Computed values

Within r²SCAN, a Ga atom (bonded to 4 O; 3.68 Å from the defect) at an O vacancy with one H 3.4 Å away (charge +1; as H on metal; the missing O was bonded to 1 In and 3 Ga; the metals nearest to the vacant site are Ga at 1.8 Å, Ga at 2.0 Å, Ga at 2.2 Å, In at 2.7 Å and Ga at 3.3 Å) in amorphous InGaO_x (In/Ga = 1/2) (remark: such values missed their lab check; a learned potential made the glass) is found to have a NQCC C_Q for Ga-71 of -16.8 MHz and an asymmetry parameter η of the electric field gradient tensor of 0.84.
A Ga atom (bonded to 5 O at 1.87 to 1.99 Å) in amorphous InGaO_x (In/Ga = 1/5) (defect-free, quenched sample 4) was studied in HSE06 on r²SCAN geometries (remark: such values missed their lab check; a learned potential made the glass), where its NQCC C_Q for Ga-71 equals 9.9 MHz.